DFT results

r²SCAN+rVV10 on rescaled r²SCAN geometries gives the bound I–vacancy pair, with the vacancy on the Al site, in Al2Cu (I4/mcm) (I next to 4 Cu and 11 Al) (remark: not checked against measurements; the small cell strains the interstitial, raising its energy) an Eb of interstitial I to the vacancy (no ZPE, Eb > 0 for attraction) of 3.30 eV and an I–vacancy binding energy (relative to interstitial I, positive for attraction, with r2SCAN ZPE correction) of 3.31 eV.